First-principles data

| Formula | Symmetry | Theory | Remark | Average electron effective mass [m_0] |
|---|---|---|---|---|
| CaSnO₂S | P4mm | LDA | - | 0.15 |
| ScAlCl₆ | C2 | r2SCAN+D3(BJ)-ATM+SOC | doubtful | 3.04 |
| CsNaCdS₂ | I4̄m2 | mBEEF | - | 0.32 |
| AlPSiS | P3m1 | r2SCAN+D3(BJ) | - | 0.52 |
| CsLuO₂ | P6₃/mmc | PBEsol | - | 0.44 |
| Ba₃SeO₆ | R3̄ | LDA | - | 0.59 |
| Sn₃Zn₂SeSTe₃ | Cm | TM | - | 0.43 |
| ZnCd₃STe₃ | Cm | HSEsol+SOC | - | 0.11 |